Calculations on the La self-interstitial in cubic LaAl2 (Fd-3m) (lowest-energy non-dumbbell interstitial found, in an open site) with PBEsol + dilute-defect thermodynamics (remark: not checked against measurements) yield an effective defect formation energy E_f,eff from the local Arrhenius slope of concentration at 300 °C, stoichiometric compound of 5.71 eV, an apparent defect formation energy at 300 °C, 0.2 at.% excess Al of 6.70 eV and an apparent defect formation energy at 300 °C, 0.2 at.% excess La of 4.41 eV.
Calculations on an In atom (bonded to 6 O; 2.60 Å from the defect) at interstitial H (charge +1; as a hydroxyl; nearest metals In at 2.6 Å, Zn at 2.7 Å, In at 2.7 Å, Ga at 2.7 Å and In at 2.8 Å) in In-Ga-Zn oxide (amorphous, 3:1:1 metal atomic ratio) with r²SCAN (remark: such values missed their lab check, which had only other elements; a learned potential made the glass) yield a nuclear quadrupole interaction constant C_Q(¹¹⁵In) of 231 MHz and an EFG asymmetry parameter η of 0.35.
With r²SCAN+rVV10//rev-vdW-DF2, we obtain for the reaction HCHO* → HCO* + H* on Al-terminated RuAl(100) (remark: the same calculation in rev-vdW-DF2 missed its lab check) an ETS − EIS, with the adsorbed reactant as initial state of 0.88 eV and a transition-state energy referenced to the vapour-phase reactant of -0.96 eV.
With transition-state theory on rev-vdW-DF2//r²SCAN+rVV10 (no better than guessing on published processes), we obtain for the initial uptake of bis(ethylbenzene)molybdenum after the inhibitor acetylacetone (enol) (100 Pa; a full layer wherever it stays) on pristine TiN(100) against an amorphous SiO2 surface carrying 4.1 OH groups per nm² (precursor supplied at 10 Pa) (remark: this method missed its lab check on sticking probabilities; first steps on ideal surfaces, not a film's selectivity; one patch of a glass that a learned potential made; the limits are for a further step that takes 1 s or no time; the slab has a lower form; this approach missed its lab check on selectivity; uptake on SiO2 is rough; uptake on TiN(100) is rough) a lower limit of log10(uptake rate on TiN(100) / uptake rate on SiO2) at 150 °C of -45.6, a lower limit of log10(uptake rate on TiN(100) / uptake rate on SiO2) at 250 °C of -36.9, a lower limit of log10(uptake rate on TiN(100) / uptake rate on SiO2) at 350 °C of -30.9, an upper bound on log10(r_TiN(100)/r_SiO2) at 150 °C of -43.2, an upper bound on log10(r_TiN(100)/r_SiO2) at 250 °C of -32.3 and an upper bound on log10(r_TiN(100)/r_SiO2) at 350 °C of -24.9.
With transition-state theory on r²SCAN+rVV10, we obtain for Mo(CO)6 adsorbed on a full inhibitor layer of 2,2,6,6-tetramethyl-3,5-heptanedione (enol) (bound by Hthd + OH* → C11H19O2* + H2O; 1.8 per nm²) on non-crystalline Al2O3 with 7.2 surface OH groups per square nanometer (1.11 nm² periodic slab, gas held at 10 Pa) (remark: not checked against measurements; one patch of a glass that a learned potential made; the slab has a lower form; with estimated vibrations) a log₁₀ of the equilibrium fractional surface coverage of the undissociated molecule at 250 °C, reactions excluded of -9.5.
Calculations on CH3OH adsorbed on Ru(10-15) precovered with 1.8 PhEt per nm² (1.69 nm² cell, PhEt: ethylbenzene) with rev-vdW-DF2 (remark: this method missed its lab check on clean surfaces) yield an adsorption energy E_ads (negative = bound) of -0.65 eV.
Calculations on heavily bismuth-doped 4H-SiC (P6_3mc) with 1.56% silicon-site substitution (7.6×10²⁰ cm⁻³) (periodic neutral impurity centers of 3m symmetry, pseudo-cubic site with a first shell of 4 C, pristine r2SCAN lattice vectors, non-SOC calculation) with TASK on r²SCAN geometries (remark: not checked against measurements; another form is close in energy, and other methods may prefer it) yield a change in energy on doping of the lowest level arising from the conduction band edge splitting of -0.564 eV, a spectral weight carried by the lowest level arising from the conduction-band-edge splitting of 10 %, a dopant-induced shift of the second-lowest CBM sublevel of -0.045 eV, an unfolding weight of the second CBM sublevel in order of increasing energy of 66 %, a shift ΔE of the third-lowest CBM-derived level upon doping of 0.087 eV and a spectral weight of the third-lowest level into which the conduction band edge splits of 19 %.
With LDA on r²SCAN+rVV10 geometries, we obtain for a ferroelectric o-phase (Pca21) Hf0.5Zr0.5O2 (001) layer between two grounded W (110) contacts (8 cation planes thick, ordered alloy, bcc W strained to fit the film, abrupt single-domain model, polarization counted from cubic fluorite, with 1/2 O removed and 1/2 N added for each outermost cation at its top interface, polarized away from the top interface) (remark: not checked against measurements) an internal electric field along the film normal (positive along the polarization) of 1.0 MV/cm.
With r²SCAN, we obtain for N on O's site in a stack of amorphous HfO2 and amorphous SiO2 between TiN(001) electrodes with 1.7 more O per nm² (site 2.1 Å from the electrode's outer plane (interface 2, amorphous SiO2), 1 Si + 1 Ti neighbours, 8.6×10¹³ /cm²) (remark: one site in one model; not checked against measurements) a formation energy at the metal gate Fermi level, chemical potentials from N2 and O2 molecules of 3.81 eV.
Calculations on the gas-phase reaction [La(OiPr)3]2 → 2 La(OiPr)3 with a collision-limit estimate on ωB97M(2)//PBE0-D3(BJ) (remark: not checked against measurements) yield an upper-limit estimate of log10(k∞ / s⁻¹) at T = 200 °C of -4.4, an upper-limit estimate of log10(k∞ / s⁻¹) at T = 300 °C of 0.2 and an upper-limit estimate of log10(k∞ / s⁻¹) at T = 400 °C of 3.5.
With CCSD(T)//ωB97X-D3(BJ), we obtain for the vapor-phase elimination of atomic H from HNCO to give NCO (parent molecule: isocyanic acid) (remark: not checked against measurements) a ΔE_diss(0 K) of 4.72 eV.
Calculations on the vapor-phase oxidative addition (OA) step PtCl2(CO) + HCl → PtHCl3(CO) with PW6B95-D3(BJ)//ωB97X-D3(BJ) (remark: the same calculation in ωB97M-V missed its lab check on transition metals' reaction enthalpies) yield a molar reaction enthalpy ΔrH at T = 298 K of 7.4 kJ/mol.
With r²SCAN ΔSCF on r²SCAN+rVV10 geometries, we obtain for an Al atom (bonded to 3 Cl, and to O of the surface) of intact adsorbed AlCl3 on clean MgO(100) slab (θ = 0.71 nm⁻²) (remark: its lab check passed, but had no case like this; its calibration, in a metal, may not carry over) an Al 2p3/2 core-electron binding energy (CEBE) from the adsorbate-free substrate's vacuum level on a scale anchored to one measured line of 79.32 eV.
With CCSD(T)//ωB97X-D3(BJ), we obtain for the vapor-phase elimination of atomic H from AlH2(SiH3) to give AlH(SiH3) (remark: not checked against measurements) a ΔE_diss(0 K) of 3.51 eV.
With transition-state theory on PBEsol, we obtain for a single Cu adatom on Rh(111) under 1.5% of biaxial compression (remark: not checked against measurements; only a scale, as the barrier is under 3 kT) a hopping rate per path in the easiest direction at 250 °C of 1.5e+11 s⁻¹ and a hopping rate per path in the easiest direction at 400 °C of 2.7e+11 s⁻¹.
With harmonic transition-state theory on r²SCAN+rVV10//rev-vdW-DF2, we obtain for dissociation of adsorbed SiF2CH3 into adsorbed SiFCH3 and an adsorbed F atom on Si-terminated IrSi(011) (axes b < a < c) (remark: the same calculation in rev-vdW-DF2 missed its lab check on barriers) a log10 k_fwd (s⁻¹) at 200 °C of 11.5, a log10 k_fwd (s⁻¹) at 300 °C of 11.7, a log10 k_fwd (s⁻¹) at 400 °C of 11.8 and a log10 of the reverse rate constant in s⁻¹ at 300 °C, per site at unit coverages of 6.2.